Calculated properties

Q: What does r2SCAN+rVV10 give for C2H6CuISe (P21/c)?
A: The I 5p orbital occupancy per atom is 5.5 and the centre of gravity of the occupied I 5p states with respect to the top of the valence band is -2.38 eV.

Q: What does r2SCAN meta-GGA give for La3IrAl3Sn2 (P-62m)?
A: The Al 3p orbital occupancy per atom is 2.0, the occupied Al 3p band center relative to the Fermi level is -3.11 eV, the Sn 5s orbital occupancy per atom is 1.3, the occupied Sn 5s band center relative to the Fermi level is -7.50 eV, the Sn 5p orbital occupancy per atom is 2.8 and the occupied Sn 5p band center relative to the Fermi level is -2.18 eV.

Task: estimate the r2SCAN+rVV10 result for Cs6HCl2F3 (C2/m).
Answer: F 2p orbital occupancy per atom 5.9 and centre of gravity of the occupied F 2p states with respect to the top of the valence band -3.06 eV

Q: What does r2SCAN+rVV10 give for In4SnS7 (Pc)?
A: The In 5s orbital occupancy per atom is 0.9, the centre of gravity of the occupied In 5s states with respect to the top of the valence band is -6.21 eV, the In 5p orbital occupancy per atom is 1.5, the Sn 5s orbital occupancy per atom is 1.8, the centre of gravity of the occupied Sn 5s states with respect to the top of the valence band is -4.74 eV and the Sn 5p orbital occupancy per atom is 1.6.

Task: estimate the r2SCAN+rVV10 result for C18H22N4O6 (P-1).
Answer: N 2p orbital occupancy per atom 3.9 and centre of gravity of the occupied N 2p states with respect to the top of the valence band -4.79 eV

Q: What does r2SCAN meta-GGA give for Fe2Ni2Pd2Pt intermetallic (C2/m)?
A: The Fe 3d orbital occupancy per atom is 6.5, the occupied Fe 3d band center relative to the Fermi level is -3.67 eV, the Ni 3d orbital occupancy per atom is 8.8, the occupied Ni 3d band center relative to the Fermi level is -2.05 eV, the Pd 4d orbital occupancy per atom is 9.3 and the occupied Pd 4d band center relative to the Fermi level is -3.57 eV.

Task: estimate the r2SCAN+rVV10 result for bismuth indium telluride (BiIn4Te3) (I4/mmm).
Answer: In 5p orbital occupancy per atom 1.6, Te 5s orbital occupancy per atom 1.7, occupied Te 5s band center relative to the Fermi level -11.59 eV, Te 5p orbital occupancy per atom 4.3 and occupied Te 5p band center relative to the Fermi level -3.24 eV

Task: estimate the r2SCAN+rVV10 result for C3H2K2O5 (P21/c).
Answer: K 3p orbital occupancy per atom 6.0, centre of gravity of the occupied K 3p states with respect to the top of the valence band -11.10 eV, H 1s orbital occupancy per atom 0.5, centre of gravity of the occupied H 1s states with respect to the top of the valence band -5.27 eV, C 2p orbital occupancy per atom 2.0 and centre of gravity of the occupied C 2p states with respect to the top of the valence band -5.42 eV

Task: estimate the r2SCAN meta-GGA result for LaRh2Bi (Pnma).
Answer: Bi 6s orbital occupancy per atom 1.6, occupied Bi 6s band center relative to the Fermi level -11.42 eV, Bi 6p orbital occupancy per atom 3.2 and occupied Bi 6p band center relative to the Fermi level -3.42 eV

Q: What does r2SCAN meta-GGA give for La6Mg5Al intermetallic (Cmmm)?
A: The La 5d orbital occupancy per atom is 2.7, the occupied La 5d band center relative to the Fermi level is -1.19 eV, the La 4f orbital occupancy per atom is 0.1, the occupied La 4f band center relative to the Fermi level is -0.69 eV, the Al 3p orbital occupancy per atom is 2.2 and the occupied Al 3p band center relative to the Fermi level is -1.35 eV.

Task: estimate the r2SCAN+rVV10 result for scandium tin telluride (Sc4SnTe4) (C2/m).
Answer: Te 5s orbital occupancy per atom 1.8, occupied Te 5s band center relative to the Fermi level -11.51 eV, Te 5p orbital occupancy per atom 4.6 and occupied Te 5p band center relative to the Fermi level -3.10 eV

Task: estimate the r2SCAN+rVV10 result for indium protactinium bromide (In2PaBr6) (P21/c).
Answer: Br 4p orbital occupancy per atom 5.2 and centre of gravity of the occupied Br 4p states with respect to the top of the valence band -3.53 eV